DFT results

Calculations on a neutral platinum antisite on the palladium site (Pt_Pd) in Ti2Pt3Pd3 in P63/mmc (vs. pure elements, 48 atoms/cell) with r2SCAN+D3(BJ) yield a defect formation energy of -0.26 eV.